gas-phase dissociation GaMe(OtBu) → Ga(OtBu) + CH3 | r²SCAN-D4//ωB97X-D3(BJ) (remark: not checked against measurements) | BDE at 0 K 0.92 eV
the gas-phase dissociation CHCl=CHCl → CHCl + CHCl, parent molecule: (Z)-1,2-dichloroethylene | r²SCAN-D4//ωB97X-D3(BJ) (remark: not checked against measurements; a ground state's spin is unsure) | BDE at 0 K 6.44 eV
gas-phase dissociation TeH(SiMe3) → Te(SiMe3) + H | ωB97M-V//ωB97X-D3(BJ) (remark: not checked against measurements) | BDE at 0 K 2.71 eV
gas-phase dissociation ZnEt2(py) → ZnEt(py) + C2H5, py: pyridine | ωB97M-V//ωB97X-D3(BJ) (remark: not checked against measurements) | BDE at 0 K 2.76 eV
bond scission in a free CF3CH2CHF2 molecule to form CHF2CH2 and CF3, parent molecule: 1,1,1,3,3-pentafluoropropane | B2GP-PLYP-D3(BJ)//ωB97X-D3(BJ) (remark: not checked against measurements) | BDE at 0 K 4.13 eV
dissociation of SiHFBrI into SiFBrI and H in the gas phase | CCSD(T)//ωB97X-D3(BJ) (remark: not checked against measurements) | BDE at 0 K 3.83 eV
the gas-phase dissociation C6F12O → (CF3)2CFCO + C2F5, parent molecule: perfluoro(2-methyl-3-pentanone) | r²SCAN-D4//ωB97X-D3(BJ) (remark: not checked against measurements) | BDE at 0 K 3.02 eV
the gas-phase dissociation MoCp2(OMe) → MoCp2 + OCH3 | PBE0-D3(BJ)//ωB97X-D3(BJ) (remark: not checked against measurements) | BDE at 0 K 2.53 eV
gas-phase dissociation CoMe(CO)4 → Co(CO)4 + CH3 | B2GP-PLYP-D3(BJ)//ωB97X-D3(BJ) (remark: not checked against measurements; the double hybrid and the other functionals disagree; spin-contaminated) | BDE at 0 K 2.89 eV
dissociation of TiH2 into TiH and H in the gas phase | B2GP-PLYP-D3(BJ)//ωB97X-D3(BJ) (remark: not checked against measurements) | BDE at 0 K 2.65 eV
the gas-phase dissociation SiF3(NCO) → SiF2(NCO) + F | ωB97M-V//ωB97X-D3(BJ) (remark: not checked against measurements) | BDE at 0 K 7.03 eV
dissociation of YOCl into YCl and O in the gas phase | r²SCAN-D4//ωB97X-D3(BJ) (remark: not checked against measurements) | BDE at 0 K 7.13 eV
the gas-phase dissociation AlH(NH2) → Al(NH2) + H | PBE0-D3(BJ)//ωB97X-D3(BJ) (remark: not checked against measurements) | BDE at 0 K 1.80 eV
gas-phase dissociation SnH(OMe) → SnH + OCH3 | B2GP-PLYP-D3(BJ)//ωB97X-D3(BJ) (remark: not checked against measurements) | BDE at 0 K 3.32 eV
dissociation of CHFBr into CFBr and H in the gas phase | B2GP-PLYP-D3(BJ)//ωB97X-D3(BJ) (remark: not checked against measurements) | BDE at 0 K 3.30 eV
the gas-phase dissociation SiMe2(OH) → SiMe(OH) + CH3 | B2GP-PLYP-D3(BJ)//ωB97X-D3(BJ) (remark: not checked against measurements) | BDE at 0 K 2.22 eV